{"compound": "gas-phase dissociative ionization e⁻ + VEt3(OH) → VEt2(OH)⁺ (rearranged) + C2H5 + 2 e⁻", "method": "B2GP-PLYP-D3(BJ)//ωB97X-D3(BJ)", "remark": "not checked against measurements; spin-contaminated", "thermochemical threshold energy at 0 K [eV]": 8.60}
{"compound": "otherwise bare Ge(001)-(2×1)", "system": "reaction SH* → S* + H* (decomposition of an adsorbed fragment; the group's H moves to a surface Ge atom that is bonded to its site, and its S atom bonds to a surface Ge atom that is two bonds from its site) at neighbouring atoms of two dimers in one row (Ge-SH and Ge-H), surface cell area 2.56 nm²", "method": "RPBE//r²SCAN+rVV10", "remark": "r2SCAN+rVV10 missed its lab check on barriers; a state with two lone dangling bonds may have a lower, spin-polarized form", "activation barrier [eV]": 1.19, "reverse barrier [eV]": 0.81}
{"compound": "Si-doped GaAlAs₂ (P-4m2, 6.25% of Al sites substituted, 6.8×10²⁰ cm⁻³)", "system": "ordered alloy, periodic dopants in charge state q = 0, undoped lattice parameters from r2SCAN, w/o SOC", "method": "LAK on r²SCAN geometries", "remark": "the same calculation in HSE06 missed its lab check; the sampled k-points may miss some valleys", "Fermi level above the valence band edge [eV]": 2.162, "rise of the absorption edge [eV]": 0.214, "optical effective mass of the electrons [m_e]": 0.369, "unscreened plasma energy [eV]": 1.60}
{"compound": "GaN", "system": "H–S defect pair (Hᵢ–S_N), net magnetization 0 μB (q = +2), 1 μB (q = +1)", "method": "HSE06 hybrid DFT", "remark": "one charge is never the lowest (negative U); the pair isn't bound at some charges; from an extrapolated curve; such barriers missed their lab check, and real ones can be far lower", "classical capture barrier from the configuration-coordinate curves (electron capture at charge +2) [eV]": 0.11, "Marcus capture barrier (electron capture at charge +2) [eV]": 0.11, "Marcus capture barrier (hole capture at charge +1) [eV]": 1.20}
{"compound": "the reaction SiH2I2* → SiH2I* + I* on Ni/Si-terminated NiSi(111) precovered with 1.9 acac per nm²", "system": "1.54 nm² cell, acac: acetylacetonate", "method": "harmonic transition-state theory on optB88-vdW//rev-vdW-DF2", "remark": "the same calculation in rev-vdW-DF2 missed its lab check on clean surfaces' barriers; any barrier to entering the layer is left out; no saddle was found on the path", "log10 of the reaction probability per collision from the gas (300 °C, if the layer doesn't block it)": 0.0}
{"compound": "a-GaZnO (Ga:Zn = 2:1)", "system": "Ga atom (bonded to 4 O; 3.23 Å from the defect) at an O vacancy holding one H (charge +1; as H on metal; the missing O was bonded to 3 Ga; nearest metals Ga at 1.6 Å, Ga at 2.7 Å, Ga at 3.2 Å, Ga at 3.4 Å and Zn at 3.4 Å)", "method": "LAK on r²SCAN geometries", "remark": "such values missed their lab check; a learned potential made the glass", "quadrupole coupling C_Q of ⁷¹Ga [MHz]": -30.7}
{"compound": "hydroxylated cubic bixbyite Y₂O₃(111) (3.1 bridging OH/nm²)", "system": "surface O atom (bonded to H and 3 Y; 0.6 Å below the adsorbate-free surface's top heavy atom) beside reacted acetic acid (split into C2H3O2 (on Y) and H (on O)), adsorbed at an areal density of 0.52/nm²", "method": "PBEsol ΔSCF on r²SCAN+rVV10 geometries", "remark": "its lab check passed, but had no case like this; other products may be lower", "core-level O 1s binding energy (from the vacuum level of the adsorbate-free surface, calibrated to one measured line) [eV]": 535.77, "core-level O 1s binding-energy shift (relative to the substrate's own line) [eV]": 2.62}
{"compound": "(110) surface of tungsten with a 2×1 superstructure of oxygen in threefold hollows at half-monolayer coverage", "system": "O atom (in ClMoO2; bonded to Mo, and to W of the surface; one of 2 alike) of the adsorbed product of the step MoO2Cl2 → MoO2Cl* + Cl*, adsorbed at an areal density of 0.88/nm²", "method": "r²SCAN on r²SCAN+rVV10 geometries", "remark": "the product may have lower forms", "Bader charge of O (ground state) [e]": -0.96, "Bader charge of O (with the core hole, counting its charge) [e]": -0.68, "adsorbate's gain of Bader electrons with the core hole (which overstates the charge transfer)": 0.82, "range of the initial-state O 1s shifts over the like atoms (highest less lowest) [eV]": 0.12}
{"compound": "P42/nmc-phase Hf₀.₅Zr₀.₅O₂ whose cation sites are 18.8% Tb and whose O sites are 4.69% vacant, the vacancies compensating the dopant", "system": "zero external stress, random alloy modelled by one Hf₁₃Zr₁₃Tb₆O₆₁ SQS", "method": "HSE06 on r²SCAN+rVV10 geometries", "remark": "not checked against measurements; the polar phase is strongly distorted; a more distorted form of the stress-free polar phase is lower; the tetragonal cell is distorted, and is tetragonal only on average; nearer to cubic than to tetragonal; 4f levels left out", "highest filled level relative to the polar Pca21 phase's (aligned at the anions) [eV]": -0.02, "lowest empty level relative to the polar Pca21 phase's (aligned at the anions) [eV]": 0.24}
{"compound": "NH₂/NH-terminated β-Si₃N₄(0001) (6.0 NH₂ nm⁻², 6.0 NH nm⁻²)", "system": "band of the wag of NH2 bonded to Hf and Si (mixed with the rock of NH2 bonded to Si; twist of NH2 bonded to Hf and Si; the higher in wavenumber of 2 such; one mode per cell) at the reacting site after the step N-HfCl(NH2)2* + NH3 → N-Hf(NH2)3* + HCl (earlier: HfCl4 binds at N-H and loses Cl as HCl, then NH3 replaces the grafted group's Cl with NH2, releasing HCl (twice)), 1.5 nm² supercell", "method": "GGA-PBEsol", "remark": "not checked against measurements; the product may have lower forms; rough, from few k-points", "infrared intensity (per cell, summed over both in-plane directions) [km/mol]": 270}
{"compound": "non-crystalline In–Ga–Zn oxide with [In]:[Ga]:[Zn] = 2:1:3", "system": "O atom (neighbours Ga at 1.88 Å (which has 4 O), In at 2.18 Å (5 O), In at 2.25 Å (4 O), In at 2.34 Å (5 O); 2.6 Å from the defect) at an O vacancy (charge 0; the missing O was bonded to 3 In; nearest metals In at 1.9 Å, In at 2.0 Å, In at 2.6 Å, Ga at 2.7 Å and Ga at 3.2 Å), 1 eV line broadening, absolute energy scale set by the measured peak of ZnO", "method": "r²SCAN with a full core hole", "remark": "such values missed their lab check; a learned potential made the glass", "onset of the O K-edge absorption (where the cross-section reaches 0.25 Mb) [eV]": 531.46, "centroid of the O K-edge absorption (over 528 to 548 eV) [eV]": 538.36, "peak energy of the O K-edge absorption (1st of 4 peaks) [eV]": 533.3, "peak energy of the O K-edge absorption (2nd of 4 peaks) [eV]": 536.2, "peak energy of the O K-edge absorption (3rd of 4 peaks) [eV]": 539.4, "peak energy of the O K-edge absorption (4th of 4 peaks) [eV]": 545.7}
{"compound": "interfacial diffusion of Cu along the N-terminated Rh(111)–TiN(111) coincidence boundary", "system": "16:13 lattice match, 13.9° rotation, strains of -0.4% and -0.4% in TiN", "method": "r2SCAN meta-GGA", "remark": "this method missed its lab check; an idealized interface", "energy of the substitutional Cu above the most stable state of Cu there [eV]": 0.00, "energy of the pair of substitutional Cu and a vacancy on Rh sites above the most stable state of Cu there [eV]": 0.45}
{"compound": "monoclinic HfO₂", "system": "H–Sc defect pair (Hᵢ–Sc_Hf), charge -1, spin 1/2, about C1 symmetry, nucleus: O with 1 H at 0.99 Å, 1 Sc at 2.12 Å and 2 Hf at 2.19 to 2.21 Å, 2.19 Å from the atom with the most spin", "method": "DD-PBE0 on HSE06 geometries", "remark": "this charge is never the stable one", "isotropic ¹⁷O hyperfine coupling a [MHz]": -36.1, "axial ¹⁷O hyperfine coupling b (A∥ = a + 2b) [MHz]": -9.36, "quadrupole coupling eQVzz/h of ¹⁷O [MHz]": -5.98, "net spin on the atom (in its Voronoi cell) [electrons]": 0.053}
{"compound": "amorphous In-Ga-O (In:Ga = 1:5) containing one interstitial O₂ molecule", "system": "void-adjacent site where it sits as triplet O₂ in charge state 0, neither O bonded to a metal, EF at the CBM, relative to O₂ gas", "method": "DD-PBE0", "remark": "a learned potential made the glass; not checked against measurements, and a related check on crystals missed; without dispersion; one site in one model", "formation energy (charge 0) [eV]": 1.21, "formation energy (charge -2) [eV]": -1.84}
{"compound": "intermediate state in In-P bond cleavage by OH⁻(aq) in InP represented by the cluster In(OH)₂(H₂O)-PH₂", "system": "6 further explicit waters, etchant at 1 mol/L, hydrolysis; at this point: with the bond broken and no new group other than water on the metal", "method": "B3LYP-D4/C-PCM", "In-P distance (bond to the leaving group) [Å]": 4.693}
{"compound": "m-ZrO₂", "system": "Y–C defect pair (YZr–CO), charge +3, on the O site with 3 Zr at 2.05 to 2.16 Å, atom: Y with 6 O at 2.12 to 2.30 Å, part of the defect", "method": "r²SCAN ΔSCF", "remark": "such values missed their lab check, which had only other elements", "core-level Y 3d binding-energy shift (relative to Y on Zr's site at charge -1) [eV]": 1.14, "initial-state part of the Y 3d shift (relative to Y on Zr's site at charge -1) [eV]": 1.15, "final-state (screening) part of the Y 3d shift (relative to Y on Zr's site at charge -1) [eV]": -0.01}